Computed values

compound; system; method; remark; energy of the heaped or upright form less the flat-lying form [eV]
Au2 cluster on Rh(111); unreacted with the surface; RPBE; the same calculation in r2SCAN+rVV10 missed its lab check; 1.04
cluster of 2 Au atoms on a WSe2 monolayer; unreacted with the surface; HSE06+D3(BJ)//r2SCAN+rVV10; the same calculation in r2SCAN+rVV10 missed its lab check; -0.22
Bi_3 on one layer of hexagonal BN (h-BN); unreacted with the surface; DFT (PBEsol); the same calculation in r2SCAN+rVV10 missed its lab check; 0.05
a 3-atom Ir cluster on Cu(111); unreacted with the surface; r2SCAN+rVV10; this method missed its lab check; 1.71
a 3-atom Ru cluster on hydroxylated α-Al2O3(0001), with 15.3 bridging OH per nm²; unreacted with the surface; r2SCAN+rVV10; this method missed its lab check; -1.06
Co_5 cluster on the bare WC(0001) surface with W as the outermost layer; unreacted with the surface; r2SCAN+rVV10; this method missed its lab check; 1.41
cluster of 2 Rh atoms on a MoTe2 monolayer; unreacted with the surface; HSE06+D3(BJ)//r2SCAN+rVV10; "the same calculation in r2SCAN+rVV10 missed its lab check; an atom lies within the surface; a much lower form may have been missed"; -1.28
Au6 cluster on Pt(111); unreacted with the surface; RPBE; "the same calculation in r2SCAN+rVV10 missed its lab check; a larger cell may hold a lower, longer shape"; 0.29
In4 cluster on Ta(110); unreacted with the surface; r2SCAN+rVV10; this method missed its lab check; 0.70
6-atom Mn cluster on the bare TiN(100) surface; unreacted with the surface; r2SCAN+rVV10; this method missed its lab check; 0.14
Ti6 cluster on Ti(0001); unreacted with the surface; RPBE; "the same calculation in r2SCAN+rVV10 missed its lab check; the slab's magnetism may be an artefact"; 0.32
cluster of 3 Pd atoms on a MoS2 monolayer; unreacted with the surface; DFT (PBEsol); "the same calculation in r2SCAN+rVV10 missed its lab check; the program warned about an electronic state"; 1.68
a 6-atom Al cluster on monolayer WS2; unreacted with the surface; HSE06+D3(BJ)//r2SCAN+rVV10; "the same calculation in r2SCAN+rVV10 missed its lab check; a larger cell may hold a lower, longer shape"; -0.59
clean distorted cubic TaN(100) surface with an adsorbed Mg_6 cluster; unreacted with the surface; DFT (PBEsol); "the same calculation in r2SCAN+rVV10 missed its lab check; a larger cell may hold a lower, longer shape; the heaped form may be barely stable, or a saddle; a soft, vacancy-free slab, unlike the real crystal"; 1.03
a 6-atom Cu cluster on Si(111), with one CH3 on each top Si atom; unreacted with the surface; r2SCAN+rVV10; this method missed its lab check; -0.28
a 2-atom Sn cluster on α-cristobalite SiO2(101) with 4.9 single silanols per nm²; unreacted with the surface; rev-vdW-DF2; the same calculation in r2SCAN+rVV10 missed its lab check; 0.09